Computed values

Formula, Case, Theory, Remark, Activation barrier (from the adsorbed state) [eV], Transition-state energy (relative to the separated reactants) [eV], Reverse barrier (from the adsorbed products) [eV], "Overall barrier (largest rise from any state to a later one, desorption included) [eV]"
α-cristobalite SiO2(101) with 4.9 NH2 per nm², "reaction N-H* + Si2Cl6 → N-Si(SiCl3)Cl2* + HCl (first ligand exchange; SiCl3 = trichlorosilyl), 1.63 nm² cell", ωB97M-V//r2SCAN+rVV10, "r2SCAN+rVV10 missed its lab check on barriers; a higher saddle may lie on the way; the surface is metastable, as it has a lower form", 0.51, -0.46, 0.34, 0.61